TcTa<sub>4</sub>Y<sub>10</sub>LaO<sub>28</sub> in P2, no. 3 | r²SCAN | volumetric mass density 6.50 g/cc | cohesive energy of the solid 7.24 eV per atom
SnBa<sub>3</sub>O<sub>5</sub> in I4/mcm, no. 140 | r²SCAN | volumetric mass density 6.10 g/cc | cohesive energy of the solid 5.13 eV per atom
Zn<sub>4</sub>CuS<sub>4</sub>Cl in P2<sub>1</sub>3, no. 198 | r2SCAN+rVV10 | volumetric mass density 4.15 g/cc | signed distance to the hull of all other phases (positive above) 55 meV/atom | cohesive energy of the solid 3.32 eV per atom
PaK<sub>2</sub>SbO<sub>6</sub> in Fm-3m, no. 225 | r²SCAN | volumetric mass density 6.07 g/cc | signed distance to the hull of all other phases (positive above) -30 meV/atom | cohesive energy of the solid 5.37 eV per atom
Sn<sub>3</sub>BN<sub>3</sub> in P6<sub>3</sub>/m, no. 176 | r²SCAN | volumetric mass density 5.65 g/cc | signed distance to the hull of all other phases (positive above) 205 meV/atom | cohesive energy of the solid 4.53 eV per atom
Mg3Hf5O13 in P-1 | r²SCAN | volumetric mass density 7.93 g/cc | signed distance to the hull of all other phases (positive above) 73 meV/atom | cohesive energy of the solid 7.01 eV per atom
CsTaW₃Te₂S₆ in P-6m2, no. 187 | r2SCAN+rVV10 | volumetric mass density 6.51 g/cc | signed distance to the hull of all other phases (positive above) -4 meV/atom | cohesive energy of the solid 5.34 eV per atom
Y2Zr4C3N3 in P3m1 | r²SCAN | volumetric mass density 6.40 g/cc | cohesive energy of the solid 7.12 eV per atom | electronic DOS g(E<sub>F</sub>) 0.146 per eV per atom
Be<sub>2</sub>CaAs<sub>2</sub> in P-3m1, no. 164 | r2SCAN+rVV10 | volumetric mass density 3.95 g/cc | signed distance to the hull of all other phases (positive above) -107 meV/atom | cohesive energy of the solid 3.99 eV per atom
Al<sub>4</sub>CuPtNa<sub>2</sub>Si<sub>2</sub> in I4/mmm, no. 139 | r²SCAN | volumetric mass density 4.40 g/cc | cohesive energy of the solid 3.90 eV per atom | electronic DOS g(E<sub>F</sub>) 0.082 per eV per atom
CuScSb in P6<sub>3</sub>mc, no. 186 | PBEsol | volumetric mass density 6.49 g/cc | signed distance to the hull of all other phases (positive above) 52 meV/atom | electronic DOS g(E<sub>F</sub>) 0.32 per eV per atom
FeSb<sub>2</sub> in Pnnm, no. 58 | r²SCAN | volumetric mass density 7.84 g/cc | signed distance to the hull of all other phases (positive above) 74 meV/atom | cohesive energy of the solid 3.18 eV per atom | electronic DOS g(E<sub>F</sub>) 0.29 per eV per atom [experiment: density = 8.27 g/cm³ (seinajokite, marcasite type)]